crystal & space group & case & method & largest paramagnetic-state d-shell local moment at long times [μB] & largest instantaneous d-shell moment m_inst [μB] \\
\hline
CaRuBi2O8 & P2/m, no. 10 & neutral V_O (site 1 of 3), 24-atom supercell & PBEsol+DMFT & 0.551 & 1.750 \\
Ti2V2CN3 & R-3m & - & PBEsol+DMFT & 0.673 & 1.879 \\
La6AlCrO2 & Fm-3m & - & PBEsol+DMFT & 4.743 & 4.774 \\
epsilon-Fe5Al8 & - & - & PBEsol+DMFT & 1.300 & 2.051 \\